Calculated properties

BLYP gives LiTiIrSn in F-43m (on the lattice of LiHfIrSn) a CBM effective mass of 0.95 mₑ.
HSE06 predicts that Zn3Ga2RuSc3 in P-62m has a computed band-gap energy of 0.00 eV.
LDA predicts that C4H6N2O4 in P-1 (at 1 GPa) (remark: doubtful) has a CBM effective mass of 5.37 mₑ.
PET-OMat-S (machine-learned potential) predicts that Ga2Co4MnV in R-3m (R-3m order with 50% unlike pairs) has a heat of formation of -0.24 eV/atom.